{"compound": "Ge7Si", "space_group": "Pmm2, No. 25", "system": "V(Ge)× defect (site 1 of 5), under +3% of biaxial strain in the (100) plane ({110} on the underlying cubic axes), 32-atom cell", "method": "GFN1-xTB (tight binding)", "calculated occupied-unoccupied gap [eV]": 0.000}
{"compound": "SnSi4", "space_group": "C2/m, No. 12", "method": "r2SCAN", "remark": "doubtful", "calculated occupied-unoccupied gap [eV]": 0.369}
{"compound": "B20 RhSi", "system": "Ga(Si) defect, 1 in 16", "method": "r2SCAN", "calculated occupied-unoccupied gap [eV]": 0.000}
{"compound": "PbAl2SnO6", "space_group": "R3", "method": "HSE06@PBE", "calculated occupied-unoccupied gap [eV]": 2.363}
{"compound": "Pb3SnTe4", "space_group": "R3m, No. 160", "method": "r2SCAN", "calculated occupied-unoccupied gap [eV]": 0.137}
{"compound": "AlGaN2", "space_group": "P3m1, No. 156", "system": "C(N) defect (site 5 of 6), 5.56% C", "method": "RPBE", "calculated occupied-unoccupied gap [eV]": 0.000}
{"compound": "Ga2Al3P4As", "space_group": "Cm", "system": "neutral As-on-Al antisite (site 3 of 3), 30-atom cell", "method": "PBEsol", "calculated occupied-unoccupied gap [eV]": 0.203}
{"compound": "GaIn3N4", "space_group": "P3m1, No. 156", "method": "PBE", "calculated occupied-unoccupied gap [eV]": 0.041}
{"compound": "W2SSeTe2", "space_group": "P3m1", "system": "neutral W vacancy (next to 3 S and 3 Te), 24-atom cell", "method": "HSE03", "calculated occupied-unoccupied gap [eV]": 0.000}
{"compound": "InGa2P3", "space_group": "P3m1, No. 156", "system": "Ge(Ga) defect (site 1 of 2), 1 in 8", "method": "B3LYP", "calculated occupied-unoccupied gap [eV]": 0.000}
{"compound": "rhombohedral BiAgSe2", "method": "WC", "calculated occupied-unoccupied gap [eV]": 0.028}
{"compound": "WS2", "space_group": "P63/mmc, No. 194", "system": "As(S) defect, 25% As", "method": "PBE+D3(BJ)", "calculated occupied-unoccupied gap [eV]": 0.000}
{"compound": "Sn3Si5Ge8", "space_group": "P1, No. 1", "system": "V(Ge)× defect (site 5 of 8), 32-atom cell", "method": "PBE", "calculated occupied-unoccupied gap [eV]": 0.000}
{"compound": "HgSe", "space_group": "R3m, No. 160", "system": "P(Se) defect, under -1.2% of biaxial strain in the (111) plane, 1 in 16", "method": "AM05", "calculated occupied-unoccupied gap [eV]": 0.000}
{"compound": "PdHfSi", "space_group": "Pnma, No. 62", "system": "Si(i)× defect, 24-atom cell", "method": "PBE", "calculated occupied-unoccupied gap [eV]": 0.000}
{"compound": "Sn5SiGe6", "space_group": "P31m, No. 157", "system": "Li(i)× defect, 36-atom cell", "method": "PBE", "calculated occupied-unoccupied gap [eV]": 0.000}
{"compound": "AlGaLi2Ge2", "space_group": "R3m, No. 160", "system": "Ga(i)× defect, 24-atom cell", "method": "AM05", "calculated occupied-unoccupied gap [eV]": 0.000}
{"compound": "BiSb3Se3Te3", "space_group": "Cm, No. 8", "system": "V(Te)× defect (site 3 of 3), 30-atom cell", "method": "LDA", "calculated occupied-unoccupied gap [eV]": 0.198}
{"compound": "FeGa3", "space_group": "P42/mnm", "system": "Cu substituting for Fe, 12.5% Cu", "method": "LDA", "remark": "doubtful: the moment doesn't fit the electron count, so bands are partly filled on this k-mesh", "calculated occupied-unoccupied gap [eV]": 0.000}
{"compound": "In2Zn3Te6", "space_group": "P3m1, No. 156", "method": "rVV10", "calculated occupied-unoccupied gap [eV]": 0.000}
{"compound": "Sn2S3Te", "space_group": "Ima2, No. 46", "system": "Sb(Sn) defect (next to 4 S and 2 Te), 1 in 8", "method": "LDA", "calculated occupied-unoccupied gap [eV]": 0.000}
{"compound": "In4PAs2Sb", "space_group": "Amm2, No. 38", "method": "HSEsol", "calculated occupied-unoccupied gap [eV]": 0.025}
{"compound": "TiAg2BaS4", "space_group": "I222, No. 23", "method": "LDA", "calculated occupied-unoccupied gap [eV]": 0.063}
{"compound": "SnSi6C7", "space_group": "R3m, No. 160", "system": "B(C) defect (site 2 of 7), 4.76% B", "method": "HSE06", "remark": "doubtful: the moment doesn't fit the electron count, so bands are partly filled on this k-mesh", "calculated occupied-unoccupied gap [eV]": 0.000, "net magnetic moment of the simulation cell (spin only) [μB]": 0.556, "largest on-site spin moment [μB]": 0.105}